Q: What does binary-encounter-Bethe (BEB) theory on Hartree-Fock orbitals with an ωB97M-V threshold give for gaseous CoMe(CO)3 (name: tricarbonyl(methyl)cobalt) (remark: not checked against measurements; its ionization threshold is unsure; Hartree-Fock's electronic state may differ from DFT's; a ground state's spin is unsure)?
A: The total electron-impact ionization cross section at 8 eV is 0.108 Å², the total electron-impact ionization cross section at 10 eV is 0.541 Å², the total electron-impact ionization cross section at 12 eV is 0.971 Å², the total electron-impact ionization cross section at 15 eV is 1.83 Å², the total electron-impact ionization cross section at 20 eV is 3.72 Å² and the total electron-impact ionization cross section at 30 eV is 7.80 Å².

Task: estimate the DFT (PBEsol) result for a free-standing (111) slab, 1.36 nm thick, of Pt (Fm-3m) (6 atomic layers).
Answer: density of states at the Fermi level 1.96 states/(eV atom)

Task: estimate the rev-vdW-DF2 result for MoO₂(C₂H₅)F/Mo(110) (remark: some starts fell apart, so it may be short-lived).
Answer: C-C bond length within the adsorbate 1.52 Å, Mo-F bond length within the adsorbate 1.90 Å and longest Mo-O bond length within the adsorbate 2.35 Å

Task: estimate the rev-vdW-DF2 result for CCO(a) → C2(a) + O(a) on the Cu(111) facet.
Answer: C-O distance in the transition state (breaking bond) 1.82 Å, magnitude of the transition state's imaginary frequency (rigid slab) 506 cm-1, net Bader charge on the adsorbate in the transition state -1.49 e and zero-point correction to the forward barrier -0.10 eV

Q: What does DFT (r2SCAN) give for an In atom (bonded to 6 O; to 5 O without the defect; 3.88 Å from the defect) at interstitial H (charge -1; as H on metal; nearest metals In at 1.8 Å, In at 2.0 Å, In at 2.8 Å, In at 3.0 Å and In at 3.4 Å) in amorphous indium gallium zinc oxide with an atomic ratio of In:Ga:Zn = 3:1:2 (remark: such values missed their lab check, which had only other elements; a learned potential made the glass; usually not the lowest form at this charge; includes a lasting rearrangement of the glass)?
A: The quadrupole coupling C_Q of ¹¹⁵In is 403 MHz and the field-gradient asymmetry η is 0.25.

Q: What does HISS give for interstitial-type O defect near the boundary of non-crystalline HfO₂ on non-crystalline In₃GaZn₂O₈ (5.8 Å into the amorphous In3GaZn2O8 from interface 2, bonded to 1 O at charge +2, bonded to 1 Ga + 2 In + 1 Zn at charge -2, Fermi level at the VBM of amorphous In3GaZn2O8, against O2 molecules) (remark: one site in one model; the defect moves or rebonds away from this site; not converged with the cell's size; not checked against measurements)?
A: The formation energy (charge +1) is 0.02 eV and the formation energy (charge -2) is 5.31 eV.

Q: What does hybrid DFT (HSE06) give for a regular Zn-O bond near the interface of amorphous HfO2 on amorphous InGaZnO4 (0.4 Å into the amorphous HfO2 from interface 1, total charge 0, reaction: among the atoms of Zn-O + HF, a step that breaks Ga-O, Ga-O, Zn-O, Zn-O, O-H, Hf-O and Hf-O and forms Zn-O, O-H and Hf-O) (remark: one path at one site in one model; not checked against measurements)?
A: The energy of the initial state relative to the neutral site alone and HF in the gas is -1.10 eV and the energy of the final state relative to the neutral site alone and HF in the gas is -1.35 eV.

Task: estimate the PBE0-D3(BJ)//ωB97X-D3(BJ) result for the gas-phase DI channel e⁻ + TaO₂I → 2e⁻ + TaO₂⁺ + I (remark: not checked against measurements).
Answer: thermochemical threshold energy at 0 K 11.89 eV

Task: estimate the HSE06 on r²SCAN+rVV10 geometries result for a freestanding (100)-oriented rutile TiO₂ (P42/mnm) film 5 cation layers thick (bare) (remark: not checked against measurements; the k-mesh can miss a band edge).
Answer: electron affinity (from the bulk band edge, mean of both faces) 5.09 eV

Task: estimate the RPBE at r²SCAN's lattice result for a Cu–C defect pair (Cuᵢ–C_{O}) in m-HfO₂ (charge 0, at a 4-fold site of O, C1 symmetry).
Answer: bond length C-Cu (at the defect) 1.871 Å

Q: What does r²SCAN on r²SCAN+rVV10 geometries give for a surface Ni atom (bonded to H and 5 Si, and to Si of the adsorbate; 0.2 Å above the adsorbate-free surface's top heavy atom) beside intact adsorbed SiH4 on pristine NiSi(010) in the Pnma setting with b as the smallest lattice parameter (coverage 0.89 per nm²) (remark: the thin slab distorts; the surface is metastable, as it has a lower form; at best metastable, as a reacted form is lower)?
A: The Bader charge of Ni (ground state) is -0.21 e and the Bader charge of Ni (with the core hole, counting its charge) is 0.11 e.

Task: estimate the r²SCAN+rVV10 on rev-vdW-DF2 geometries result for one Al atom on a free-standing 1H-TaS₂ sheet with an isolated Ta vacancy (remark: not checked against measurements; leaving the opening costs more; noisy, as this method makes the sheet falsely magnetic; this method shows no barrier at that structure).
Answer: barrier to pass through the sheet from where it lands -0.03 eV